Calculated properties

transition-state theory on r2SCAN+rVV10 (no better than guessing on published processes) gives the initial uptake of bis(cyclopentadienyl)dimethylhafnium with no inhibitor on clean Cu(111) compared with amorphous Ta₂O₅ with an OH density of 4.7 nm⁻² (p_precursor = 10 Pa) (remark: this method missed its lab check on sticking probabilities; first steps on ideal surfaces, not a film's selectivity; one patch of a glass that a learned potential made; the limits are for a further step that takes 1 s or no time; the slab has a lower form; this approach missed its lab check on selectivity; uptake on Cu(111) may be too high; uptake on Ta2O5 may be too high) a minimum log10 ratio of the uptake rate on Cu(111) to that on Ta₂O₅ at 150 °C of -7.4, a minimum log10 ratio of the uptake rate on Cu(111) to that on Ta₂O₅ at 250 °C of -8.4, a minimum log10 ratio of the uptake rate on Cu(111) to that on Ta₂O₅ at 350 °C of -7.9, an upper limit of log10 of the uptake rate on Cu(111) over that on Ta₂O₅ at 150 °C of -2.7, an upper limit of log10 of the uptake rate on Cu(111) over that on Ta₂O₅ at 250 °C of -3.3 and an upper limit of log10 of the uptake rate on Cu(111) over that on Ta₂O₅ at 350 °C of -3.6.